Computed values

With PET-OMat-S (machine-learned potential), we obtain for RuCoHfSi$_{2}$ (Cmme) a V/N of 14.5 Å^3/atom.
Calculations on RuZrGe$_{2}$Si$_{2}$ (C2) with PBEsol yield a V/N of 15.1 Å^3/atom.